Computed values

V2Rh3Pd in Cmmm, No. 65 by r2SCAN → reflectance at a wavelength of 450 nm 69 %, reflectance at a wavelength of 550 nm 69 %, reflectance at a wavelength of 633 nm 71 %, reflectance at a wavelength of 650 nm 71 %
La4Pt7 in C222, No. 21 by r2SCAN → mean atoms-in-molecules (AIM) basin volume for La 20.1 Å³, mean atoms-in-molecules (AIM) basin volume for Pt 23.9 Å³
Ca3LaBi3 in P213, No. 198 by r2SCAN+rVV10 → main component Vzz of the EFG tensor at La -3.14 ×10²¹ V/m², EFG asymmetry (La) 0.00, absolute value of the nuclear quadrupole coupling constant of lanthanum 15.7 MHz, max. NQR freq. (La) 3.35 MHz, main component Vzz of the EFG tensor at Bi 16.4 ×10²¹ V/m², EFG asymmetry (Bi) 0.86
MgAuGa in P-62m, No. 189 by r2SCAN → density of electronic states at εF 0.27 per eV per atom
EuGd2O4 in Fd-3m by r2SCAN → absolute value of the nuclear quadrupole coupling constant of gadolinium 446 MHz, max. NQR freq. (Gd) 223 MHz, main component Vzz of the EFG tensor at O -0.70 ×10²¹ V/m², EFG asymmetry (O) 0.03, absolute value of the nuclear quadrupole coupling constant of oxygen 0.436 MHz, max. NQR freq. (O) 0.131 MHz
K3EuSi3O8(OH)2 in Pnma by r2SCAN → distance to the convex hull 0.0 meV atom⁻¹, E_coh per atom 5.31 eV per atom, crystallographic density Dx 3.21 g/cm³
Sc7CI12 in R3, No. 146 by r2SCAN+rVV10 → 11 component of the elastic stiffness tensor in Voigt notation 42.5 GPa, 12 component of the elastic stiffness tensor in Voigt notation 10.5 GPa, 13 component of the elastic stiffness tensor in Voigt notation 9.6 GPa, 33 component of the elastic stiffness tensor in Voigt notation 53.8 GPa, 44 component of the elastic stiffness tensor in Voigt notation 15.9 GPa, 14 component of the elastic stiffness tensor in Voigt notation -2.9 GPa
thallium periodate in I41/a, No. 88 by r2SCAN → O 2p electron count per atom (filled states) 4.8, band center ε_2p − E_VBM of occupied O states -2.52 eV